## the reaction MoO(OH)* → MoO* + OH* on Mo(111)
harmonic transition-state theory on rev-vdW-DF2 results
remark: this method missed its lab check on barriers; no saddle was found on the path
log10 of the forward rate constant in s⁻¹ (200 °C): 7.6
log10 of the forward rate constant in s⁻¹ (300 °C): 8.9
log10 of the forward rate constant in s⁻¹ (400 °C): 9.9
log10 of the backward rate constant in s⁻¹ (300 °C, per site at unit coverages): 11.7

## 4H-SiC (space group No. 186), phosphorus–fluorine defect pair (P(Si)–F(i)), 4H polytype, charge 0, on the Si site with 4 C at 1.88 to 1.89 Å, atom: F with 3 Si at 1.86 to 1.88 Å and 6 C at 2.24 to 2.29 Å, part of the defect
HSE06 ΔSCF on r2SCAN geometries results
remark: such values missed their lab check, which had only other elements
core-level F 1s binding-energy shift (relative to F on C's site at charge +1): -2.38 eV

## SiH3Cl* dissociation to SiH2Cl* + H* on the CoSi2(110) surface exposing both Co and Si
RPBE//rev-vdW-DF2 results
remark: it probably has a faster way to split; the saddle is mainly another motion than the bond's breaking; the reactant is unbound in this method, so this means little
activation barrier from the adsorbed reactant: 0.05 eV

## gas-phase dissociation MgCpBr⁻ → MgCp + Br⁻
ωB97M-V//ωB97X-D3(BJ) results
remark: not checked against measurements
dissociation energy at 0 K: 1.36 eV

## AlF3 (amorphous), reaction Al* + 3 F* + 3 Zn(C2H5)2(g) → Al vacancy + Al(C2H5)3(g) + 3 ZnF(C2H5)(g) at a top Al atom (originally bonded to 5 F), 1.39 nm² supercell
rev-vdW-DF2//r2SCAN+rVV10 results
remark: r2SCAN+rVV10 missed its lab check on which materials etch; one site of one small amorphous model
overall reaction energy per atom removed: 5.88 eV

## hydrogen interstitial (H_i) in amorphous In-Zn oxide with In:Zn = 1:5, number of atoms: 150, sample index: 3, Fermi level: CBM, reference: ½H2
DFT-r2SCAN results
remark: a learned potential made the glass; the activation energy is too high, to judge by measurements
lowest formation energy plus long-range migration barrier (charge +1): -0.06 eV

## a-In–Ga–Zn–O with cation ratio In:Ga:Zn = 2:2:1, O atom (bonded to 3 In and 1 Ga at 1.89 to 2.46 Å), pristine, quenched model 4
r2SCAN with semicore states results
remark: such values missed their lab check; a learned potential made the glass
quadrupole coupling C_Q of ¹⁷O: 3.20 MHz

## HfO2 in space group Pca2₁ (No. 29), film orientation (101), biaxial strain +2%, domain state: single, tensor axes: 1 = long axis, 3 = P direction from the fluorite reference
DFT-r2SCAN results
remark: not checked against measurements
elastic constant C44: 88 GPa
elastic constant C55: 70 GPa
elastic constant C66: 117 GPa

## gaseous BCl(NMe2)⁻, singlet, anion of: chloro(dimethylamido)boron
ωB97X-D3(BJ) results
B-Cl distance: 1.960 Å
B-N distance: 1.439 Å
Cl-B-N angle: 107 degrees

## NiAl (space group No. 221), freestanding 1.21-nm-thick (110)-oriented thin film, slab of 6 atomic layers, ordered H adlayer (8.6 atoms/nm²) on the top surface, 300 K, transport along [001], projected onto atomic spheres
DFT-r2SCAN results
share of the ballistic conductance (on the adsorbed H): 0.3 %
share of the ballistic conductance (layer 1 from the top, Al/Ni): 10.2 %
share of the ballistic conductance (layer 2 from the top, Al/Ni): 15.7 %
share of the ballistic conductance (layer 3 from the top, Al/Ni): 17.2 %
share of the ballistic conductance (layer 4 from the top, Al/Ni): 17.9 %
share of the ballistic conductance (layer 5 from the top, Al/Ni): 18.3 %

## initially bare amorphous InGaZnO4 surface at an adsorbed HF coverage of 12.0 nm⁻², removal of one surface atom as InF3(g), 1.16 nm² supercell
r2SCAN+rVV10 results
remark: not checked against measurements; a rebuilt layer, which a real surface needn't reach; an upper bound; one patch of a glass that a learned potential made
removal energy (at the easiest site found, with any ligands taken from the surface): 4.93 eV

## aqueous conversion of [Hg(CH3N5)(OH)(H2O)2]⁺ (distorted seesaw, singlet, ligand bound by 1 ring N, protonated at ring N) to [Hg(CH3N5)(OH)(H2O)]⁺ (T-shaped, singlet, ligand bound by 1 ring N, protonated at ring N), balanced by liquid water; ligand, in any protonation state: 5-aminotetrazolate
r2SCAN-D4/SMD//B3LYP-D4 with no outer waters results
remark: not checked against measurements
standard Gibbs energy change at 25 °C: -4.3 kJ/mol

## adsorbed (CH3)3CN on the (110) surface of tungsten, supercell area of 1.14 nm²
RPBE//rev-vdW-DF2 results
remark: not checked against measurements; the surface itself rearranges; a forced packing, past saturation
mean formation energy per adsorbate (4.4 per nm², against CH4(g), NH3(g) and H2(g)): 4.06 eV

## neutral Se atom interacting with a neutral Ta atom in vacuum, most stable electronic state found, E = 0 for the dissociated atoms
scalar-relativistic r2SCAN results
remark: not checked against measurements; lacks spin-orbit coupling, which matters here
interaction energy (1.6 Å apart): 9.285 eV
interaction energy (1.8 Å apart): -0.321 eV
interaction energy (2 Å apart): -4.130 eV

## F2 on a free-standing MoS2 monolayer, coverage 0.72 per nm², reacted: split into 2 × F (on S), 1 F-F bond opened
r2SCAN+rVV10 results
remark: not checked against measurements; other products may be lower
reactive adsorption energy from the gas (negative if exothermic): -1.92 eV

## HfZrO4 (space group No. 7), carbon-for-oxygen substitution (C(O)), polar orthorhombic phase, Hf and Zr in alternate (001) planes, charge +2, on the O site with 2 Hf at 2.12 to 2.24 Å and 2 Zr at 2.15 to 2.26 Å, atom: Hf with 6 O at 2.03 to 2.27 Å and 1 C at 2.18 Å, 2.2 Å from the defect
PBEsol ΔSCF on r2SCAN geometries results
remark: such values missed their lab check, which had only other elements; the frozen core may make Hf's shifts 10 to 20% too large
core-level Hf 4f binding-energy shift (relative to the perfect crystal): -0.45 eV

## WC (space group No. 187), free-standing [10-10] nanowire (d = 0.97 nm), modeled as a periodic W18C18 cell of 36 atoms
PBEsol on rescaled r2SCAN geometries results
remark: not checked against measurements
excess energy over the bulk crystal (0 K): 1.274 eV/atom
excess energy per nominal surface area (0 K): 4.80 J/m²

## amorphous Al2O3 with 7.2 OH/nm², reaction O-H* + HfCl4 → O-HfCl3* + HCl at a full inhibitor layer of bis(dimethylamino)dimethylsilane (bound by SiMe2(NMe2)2 + H* → SiC4H12N* + C2H7N; 1.8 per nm²), less one molecule per cell,, 1.11 nm² surface unit cell, gas-phase pressure of 10 Pa
transition-state theory on rev-vdW-DF2//r2SCAN+rVV10 results
remark: not checked against measurements; one patch of a glass that a learned potential made; the slab has a lower form; with estimated vibrations
log10 of the net rate per site in s⁻¹, ignoring competing reactions (150 °C): 2.0
log10 of the net rate per site in s⁻¹, ignoring competing reactions (250 °C): 3.8
log10 of the net rate per site in s⁻¹, ignoring competing reactions (350 °C): 4.1

## aqueous conversion of [Cu(OH)3(H2O)] (square planar, singlet) to [Cu(OH)3(H2O)2] (square pyramidal, singlet), any H2O consumed or released counted as liquid water
PBE0-D3(BJ)/SMD//B3LYP-D4 with no outer waters results
remark: not checked against measurements
standard Gibbs energy change at 25 °C: 6.6 kJ/mol

## gaseous LaCl3(SMe2)⁻, doublet, anion of: trichloro(dimethyl sulfide)lanthanum
ωB97X-D3(BJ) results
shortest La-Cl distance (center to ligand): 2.692 Å
longest La-Cl distance (center to ligand): 2.704 Å
La-S distance: 3.031 Å
smallest Cl-La-Cl angle: 110 degrees
largest Cl-La-Cl angle: 118 degrees
smallest Cl-La-S angle: 74 degrees

## SrAg5 (space group No. 191), after r2SCAN structural relaxation
r2SCAN + spin-orbit coupling + Boltzmann transport with a constant relaxation time results
remark: the same calculation in r2SCAN missed its lab check on Hall coefficients for a constant mean free path
ordinary weak-field Hall coefficient at 295 K (negative if electron-like) (field along a): -0.844 ×10⁻¹⁰ m³/C
ordinary weak-field Hall coefficient at 295 K (negative if electron-like) (field along c): -2.70 ×10⁻¹⁰ m³/C
ordinary weak-field Hall coefficient at 295 K (negative if electron-like) (averaged over directions): -1.46 ×10⁻¹⁰ m³/C

## CH2C(C)C(C)CH2O* → CH2C(C)C(C)CH2* + O* on Ru(0001) with 11.8 × 10¹⁴ O atoms/cm² present beforehand, supercell area of 1.02 nm²
optB88-vdW//rev-vdW-DF2 results
remark: not checked against measurements
reaction energy (each species adsorbed separately): -0.98 eV

## silicon dangling bond back-bonded to three carbon atoms near the interface of Al2O3 with the (0001) face of 4H-SiC, 0.9 Å into the 4H-SiC from interface 1, the Si face, (0001), of 4H-SiC against Al2O3, total charge 0, reaction: Si• + H2 → Si-H + H
DFT-r2SCAN results
remark: one path at one site in one model; the end was held apart, and is no minimum; a doubtful saddle; no saddle lies above both ends; the H2 is bound to the site; only H's modes are counted; the same calculation in HSE06 missed its lab check
zero-point correction to the forward barrier (with hydrogen): -0.090 eV
zero-point correction to the forward barrier (with deuterium): -0.064 eV
zero-point correction to the reverse barrier (with hydrogen): 0.000 eV
zero-point correction to the reverse barrier (with deuterium): 0.000 eV
zero-point correction to the reaction energy (with hydrogen): -0.090 eV
zero-point correction to the reaction energy (with deuterium): -0.064 eV

## amorphous SiO2 with 4.1 OH per nm², reaction O-H* + Ru(cymene)(chd) → O-Ru(chd)(cymene·H)* (Ru(cymene)(chd) = (1,3-cyclohexadiene)(p-cymene)ruthenium) at a full inhibitor layer of acetic acid (bound by AcOH + OH* → C2H3O2* + H2O; 3.4 per nm²), 1.45 nm² cell, gas at 10 Pa
transition-state theory on optB88-vdW//r2SCAN+rVV10 results
remark: not checked against measurements; an unconfirmed saddle; one patch of a glass that a learned potential made; the slab has a lower form; with estimated vibrations
log10 of the rate constant of the reaction from the adsorbed state in s⁻¹ (250 °C): -13.2